Calculated properties

With r²SCAN, we obtain for orthorhombic Sr3Ni2Ga3 (Cmcm) an interband ε2 (0.5 eV) of 96, an interband ε2 (0.75 eV) of 48, an interband ε2 (1 eV) of 30, an interband ε2 (1.25 eV) of 19, an interband ε2 (1.5 eV) of 16 and an interband ε2 (2 eV) of 12.

Calculations on tetragonal MoPt2Cu (P4/mmm) with r²SCAN yield an interband ε2 (0.5 eV) of 63, an interband ε2 (0.75 eV) of 48, an interband ε2 (1 eV) of 46, an interband ε2 (1.25 eV) of 44, an interband ε2 (1.5 eV) of 43 and an interband ε2 (2 eV) of 28.